Computed values

LiSrIrF6 (P312)
functional: DFT (r2SCAN)
band gap E_g neglecting spin-orbit coupling (r2SCAN): 3.11 eV

ZrNiRhPd (Pmmm)
functional: DFT (r2SCAN)
per-atom electron population of the occupied Zr(4d) states: 3.0
centre of gravity of the occupied Zr 4d states with respect to the Fermi energy: -3.02 eV
per-atom electron population of the occupied Ni(3d) states: 8.8
centre of gravity of the occupied Ni 3d states with respect to the Fermi energy: -1.65 eV
per-atom electron population of the occupied Rh(4d) states: 8.4
centre of gravity of the occupied Rh 4d states with respect to the Fermi energy: -2.59 eV